Compound; Space group; Functional; Remark; ΔE_mix vs. Pmc21 HfTiO4 and Pmc21 ZrTiO4 [meV atom⁻¹]
HfZrTi2O8; Pm, no. 6; GGA-PBE; doubtful: it includes the strain energy of another functional's geometry; 0.051